DFT results

Mn4GaSn (Cmmm) by SevenNet-l3i5 (machine-learned potential) (remark: doubtful: it relaxed to a cell whose proportions differ from the given one's by over 8%) => volume 13.8 Å³/atom